Computed values

Calculations on the reaction Ru(tmm)(CO)3 → Ru(tmm)(CO)2* + CO (Ru(tmm)(CO)3 = tricarbonyl(trimethylenemethane)ruthenium) at a full inhibitor layer of bis(dimethylamino)dimethylsilane (bound by SiMe2(NMe2)2 + H* → SiC4H12N* + C2H7N; 0.7 per nm²) on methylated amorphous SiO2 with 2.8 Si-CH3/nm² and 1.4 OH/nm² (model of SiOCH) (1.45 nm² cell) with HSE06-D3(BJ)//r2SCAN+rVV10 (remark: not checked against measurements; a spectator ligand has slipped on or left its metal; from a constrained structure, not a true saddle; one patch of a glass that a learned potential made; the constraint may raise the top; the slab may have a lower form; the true top may be higher) yield a transition-state energy referenced to the reactants at infinite separation of 1.86 eV, an activation energy from the adsorbed state of 2.53 eV and a ΔETS, inhibited minus uninhibited surface, each at its best site of 0.71 eV.
With rev-vdW-DF2//r2SCAN+rVV10, we obtain for the reaction HfCp2Me2 → C12H15Hf* + H* (by C-H scission; HfCp2Me2 = bis(cyclopentadienyl)dimethylhafnium) at a full inhibitor layer of acetylacetone (enol) (bound by Hacac → C5H7O2* + ½ H2; 2.5 per nm²) on bare Ru(0001) (1.57 nm² cell) (remark: not checked against measurements; the inhibitors move aside, over an unknown barrier) a transition-state energy referenced to the reactants at infinite separation of 0.88 eV, an activation energy from the adsorbed state of 1.68 eV, a ΔETS, inhibited minus uninhibited surface, each at its best site of 1.91 eV and a ΔE, separated reactants → adsorbed products of 0.32 eV.
With optB88-vdW//r2SCAN+rVV10, we obtain for the reaction [C4H9S]* + AlMe2(OiPr) → Me* + [C4H9S]AlMe(OiPr) (AlMe2(OiPr) = isopropoxodimethylaluminium) at a full inhibitor layer of butanethiol (bound by BuSH → C4H9S* + ½ H2; 6.1 per nm²) on bare tungsten(110) (1.48 nm² cell) (remark: not checked against measurements; an inhibitor lifts off the surface, over an unknown barrier; from a constrained structure, not a true saddle) a transition-state energy referenced to the reactants at infinite separation of 3.06 eV and an activation energy from the adsorbed state of 3.57 eV.
With optB88-vdW//r2SCAN+rVV10, we obtain for the reaction O-H* + HfCpCl3 → O-HfCl3* + CpH (HfCpCl3 = trichloro(cyclopentadienyl)hafnium) at a full inhibitor layer of acetic acid (bound by AcOH + OH* → C2H3O2* + H2O; 6.7 per nm²), less one molecule per cell, on amorphous HfO2 with 6.7 OH/nm² (1.19 nm² cell) (remark: not checked against measurements; a lower path may exist; a surface atom is drawn up, over an unknown barrier; an unconfirmed saddle; one patch of a glass that a learned potential made; the top may be a constrained point on the way into the layer) a transition-state energy referenced to the reactants at infinite separation of 0.52 eV, an activation energy from the adsorbed state of 1.74 eV and a ΔETS, inhibited minus uninhibited surface, each at its best site of 1.69 eV.
Calculations on the reaction [C4H7O2]* + HfCp(NMe2)3 → NMe2* + [C4H7O2]Hf(C5H5)(NMe2)2* (HfCp(NMe2)3 = (cyclopentadienyl)tris(dimethylamido)hafnium) at a full inhibitor layer of butanoic acid (bound by nPrCOOH → C4H7O2* + ½ H2; 6.1 per nm²) on bare Cu(111) (1.48 nm² cell) with rev-vdW-DF2//r2SCAN+rVV10 (remark: not checked against measurements; a surface atom is drawn up, over an unknown barrier; from a constrained structure, not a true saddle) yield a transition-state energy referenced to the reactants at infinite separation of 5.49 eV and an activation energy from the adsorbed state of 5.97 eV.
Calculations on the reaction AlHMe2 → C2H6Al* + H* (by C-H scission, on the surface's metal atoms; AlHMe2 = hydridodimethylaluminium) at a full inhibitor layer of butanethiol (bound by BuSH → C4H9S* + ½ H2; 5.6 per nm²) on bare TiN(100) (1.78 nm² cell) with r2SCAN+rVV10 (remark: not checked against measurements; an unconfirmed saddle; other bonds change too; the inhibitors move aside, over an unknown barrier; the reference layer relaxed to a lower form) yield a transition-state energy referenced to the reactants at infinite separation of 1.67 eV and a ΔETS, inhibited minus uninhibited surface, each at its best site of 2.41 eV.